Calculated properties

When the reaction Hf(OiPr)4 → Hf(OiPr)3* + OiPr* (Hf(OiPr)4 = tetraisopropoxohafnium) on amorphous WO<sub>3</sub> with 4.1 OH/nm² (model of the native oxide on W) (cell footprint 1.46 nm²) is calculated with r²SCAN+rVV10 (remark: this method missed its lab check on barriers; one patch of a glass that a learned potential made), the energy barrier with respect to the adsorbed state is 0.95 eV and the E<sub>TS</sub> relative to the separated reactants is -1.50 eV.
When the reaction AlCl3(g) + H* → AlCl2* + HCl(g) (exchange with a surface group; the molecule's Cl atom bonds to the surface group's H atom, and the rest of the molecule stays on the surface) at a surface Al atom on H-covered AlN(0001) (H on three top atoms in four, 1.00 nm² cell) is calculated with HSE06-D3(BJ)//r²SCAN+rVV10 (remark: not checked against measurements; a higher saddle may lie on the way; a lower path may exist; the barrier may be largely the molecule's release from another site), the activation energy with respect to the adsorbed reactant is 2.84 eV, the E<sub>TS</sub> relative to separated reactants is -0.49 eV and the reverse reaction barrier relative to the adsorbed product state is 0.62 eV.
When the reaction CF3C2H4SH → C3H4F3S* + H* (by S-H scission) on a-HfO<sub>2</sub> slab with 6.7 surface OH per nm² (cell footprint 1.19 nm²) is calculated with rev-vdW-DF2//r²SCAN+rVV10 (remark: r2SCAN+rVV10 missed its lab check on barriers; one patch of a glass that a learned potential made), the energy barrier with respect to the adsorbed state is 0.16 eV and the E<sub>TS</sub> relative to the separated reactants is -0.75 eV.
When the reaction CoCp2 → CoC5H5* + C5H5* (CoCp2 = bis(cyclopentadienyl)cobalt) on bare copper(111) (cell footprint 0.88 nm²) is calculated with RPBE//r²SCAN+rVV10 (remark: r2SCAN+rVV10 missed its lab check on barriers; a higher saddle may lie on the way), the energy barrier with respect to the adsorbed state is 2.14 eV and the E<sub>TS</sub> relative to the separated reactants is 2.17 eV.
When the reaction SiH4(g) + Cl* → H* + SiH3Cl(g) (exchange with a surface group; the two bonds swap partners) at a surface Si atom on Cl-covered Si(110) (1.25 nm² cell) is calculated with rev-vdW-DF2//r²SCAN+rVV10 (remark: not checked against measurements; includes the strain of a crowded layer), the activation energy with respect to the adsorbed reactant is 2.20 eV, the E<sub>TS</sub> relative to separated reactants is 2.03 eV, the reverse reaction barrier relative to the adsorbed product state is 2.74 eV and the energetic span δE, max(E<sub>j</sub> − E<sub>i</sub>) with state j after state i, desorption included is 2.20 eV.
When the reaction PH3(g) → PH2* + H* (dissociative adsorption; PH2 goes to the Si atom and H to the Ge atom) at neighbouring atoms of two dimers in one row (bare Si and bare Ge) on clean (001) surface of silicon with 2×1 periodicity (cell cross-section 2.36 nm² parallel to the surface) is calculated with HSE06-D3(BJ)//r²SCAN+rVV10 (remark: r2SCAN+rVV10 missed its lab check on barriers; a state with two lone dangling bonds may have a lower, spin-polarized form), the activation energy with respect to the adsorbed reactant is 0.71 eV, the E<sub>TS</sub> relative to separated reactants is -0.69 eV and the reverse barrier is 1.13 eV.
We ran HSE06-D3(BJ)//r²SCAN+rVV10 on the etch step *TiF2 + HCl(g) → *TiF2-Cl + H (on 1 O) (HCl splitting its H-Cl bond) on fluorinated rutile TiO2(110), with 5.2 terminal F and 5.2 bridging F per nm² (at a site where one Ti atom starts bonded to O at 1.86, O at 1.90, O at 1.90, O at 2.02, F at 1.97, F at 1.97 Å, 1.15 nm² cell) (remark: not checked against measurements; a lower path may exist; a surface atom is also pulled from its site; sensitive to the slab's thickness; the surface is metastable, as it has a lower form) and found that its reaction barrier with respect to the adsorbed reactant is 1.46 eV, its transition state energy with respect to the separated reactants is 1.21 eV, its reverse barrier is 0.39 eV and its effective activation energy E<sub>a</sub>,eff (largest uphill climb from any state to a later one) is 1.46 eV.
When the reaction N-H* + AlMe3 → N-AlMe2* + CH4 (first ligand exchange) on β-Si<sub>3</sub>N<sub>4</sub>(0001) surface with 6.0 NH<sub>2</sub>/nm² and 6.0 NH/nm² (cell cross-section 1.50 nm² parallel to the surface) is calculated with ωB97M-V//r²SCAN+rVV10 with a CCSD(T) cluster correction (remark: r2SCAN+rVV10 missed its lab check on barriers), the activation energy with respect to the adsorbed reactant is 1.37 eV, the E<sub>TS</sub> relative to separated reactants is -0.13 eV and the reverse reaction barrier relative to the adsorbed product state is 1.42 eV.
We ran r²SCAN+rVV10 on the reaction O-H* + Mo(C6H6)2 → O-Mo(C6H6)(C6H6·H)* at a full inhibitor layer of acetic acid (bound by AcOH + OH* → C2H3O2* + H2O; 3.4 per nm²) on a-SiO<sub>2</sub> slab with 4.1 surface OH per nm² (cell footprint 1.45 nm²) (remark: not checked against measurements; one patch of a glass that a learned potential made; the slab has a lower form) and found that its energy barrier with respect to the adsorbed state is 2.58 eV.
We ran RPBE//r²SCAN+rVV10 on the reaction EtI → C2H5* + I* (EtI = iodoethane) on bare tungsten(110) (cell footprint 1.13 nm²) (remark: r2SCAN+rVV10 missed its lab check on barriers) and found that its energy barrier with respect to the adsorbed state is 0.17 eV and its E<sub>TS</sub> relative to the separated reactants is -0.31 eV.
We ran r²SCAN+rVV10 on the reaction O-H* + AlMe3 → O-AlMe2* + CH4 (AlMe3 = trimethylaluminium) on TiN(111) capped by 1 ML O in the next-layer N positions, with one in three O bearing H (cell footprint 0.93 nm²) (remark: this method missed its lab check on barriers) and found that its energy barrier with respect to the adsorbed state is 0.21 eV and its E<sub>TS</sub> relative to the separated reactants is -1.49 eV.
When the etch step (*Ge)(*GeH)2GeF + H2O(g) → (*Ge)(*GeH)GeF(OH) + *GeH2 (H2O breaking the Ge-Ge chain bond) on Ge(110) with a monolayer of H (one on each outermost Ge atom) (computational cell spanning 1.36 nm² in the surface plane) is calculated with rev-vdW-DF2//r²SCAN+rVV10 (remark: r2SCAN+rVV10 missed its lab check on barriers), the reaction barrier measured from the adsorbed initial state is 1.88 eV, the TS energy relative to isolated reactants is 1.60 eV and the reverse barrier is 0.80 eV.